{"compound": "a free-standing (010) film of 6 cation layers cut from antipolar orthorhombic (Pbca) HfO2", "system": "indexed on a 10.0 × 5.2 × 5.0 Å cell, at -1.5% biaxial strain, bare", "method": "r2SCAN+rVV10", "remark": "not checked against measurements", "average bond length of 4-fold coordinated surface O [Å]": 2.20, "average net atomic charge (Bader) of surface oxygen with 4 cation neighbors [e]": -1.33}
{"compound": "freestanding (001)-oriented ZrO₂ thin film 8 cation layers thick, cut from the ferroelectric orthorhombic Pca2_1 phase", "system": "polar axis [001], no adsorbates, faces labeled by the initial (as-cut) polarization direction", "method": "r2SCAN+rVV10", "remark": "not checked against measurements; the film left that phase as it relaxed, and what it became depends on the search", "mean cation–O bond length for 4-coordinate O on the negatively polarized surface [Å]": 2.25, "average Bader charge of O bonded to 4 cations at the negative polar face [e]": -1.38}